First-principles data

rhombohedral ordered Cd₀.₅Zn₀.₅Te (No. 160), -3.6% biaxial strain in the (0001) plane, other dimensions held by revTPSS => electron effective mass 0.09 m0
monoclinic ordered CeCl₁.₅Br₁.₅ (No. 6) by PET-OMat-S (machine-learned potential) => lowest zone-center optical phonon frequency (negative if imaginary) 65.59 cm-1
orthorhombic Fe₂GaO₄ (No. 74), +2.4% biaxial strain in the (001) plane, other dimensions held by MACE-MPA-0 (machine-learned potential) => ΔE vs. the undeformed cell 12.14 meV/atom, mean in-plane stress σ_∥ (positive = tensile) 6.857 GPa
monoclinic ordered SnS₀.₅Se₀.₂₅Te₀.₂₅ (No. 12) by DFT-r2SCAN => formation energy -0.35 eV per atom
ScTaC2 (P63/mmc), on the lattice of ScTaN2 by DFT-PBE => density of states within about 0.2 eV of the Fermi energy 0.158 states/eV per atom
orthorhombic hafnium monosilicide (No. 65) by PET-OMat-S (machine-learned potential) (remark: doubtful: it relaxed to a cell whose proportions differ from the given one's by over 8%) => formation energy -0.46 eV per atom; vs observed: HfSi (Pnma): formation enthalpy -34 kcal/mol (298 K, listed as formation energy)
monoclinic ordered Hf₀.₂₅Zr₀.₇₅N (No. 12), +1.6% uniaxial strain along [010] by DFT-PBEsol => cell volume per atom 11.8 A^3/atom
hexagonal tin(IV) sulfide (No. 194) by PBE+D3(BJ) => cell volume per atom 22.1 A^3/atom